Simulation summary

tetragonal Cu1 F2 O2 Sr2 (I4/mmm) by DFT (r2SCAN) → nearest neighbours (Cu–O) 1.92 Å, nearest neighbours (Sr–F) 2.47 Å
hexagonal Cu6 Ge1 Zn1 (P-6m2) by DFT (r2SCAN) → interband ε2 (0.5 eV) 83, interband ε2 (0.75 eV) 84, interband ε2 (1 eV) 44, interband ε2 (1.25 eV) 20, interband ε2 (1.5 eV) 11, interband ε2 (2 eV) 9.2